{"formula": "amorphous La2Si2O7", "case": "reaction Si-O + H2 → Si-H + H-O of one molecule with one Si-O bond, at one 1.61 Å bond picked as typical, with the attacked Si bonded to 4 O, and the leaving O to 1 Si and 2 La at angles of 95° and 139° to the bond, with the molecule beside it, before it reacts", "xc": "r2SCAN+rVV10", "remark": "a learned potential made the glass", "distance between the attacked Si and the leaving O [Å]": 1.60, "distance of the molecule's attacking hydrogen atom from the attacked silicon atom [Å]": 3.24, "interatomic distance between the reacting molecule's attacking H and the migrating H [Å]": 0.75, "O···H distance (leaving atom to transferred atom) [Å]": 2.93}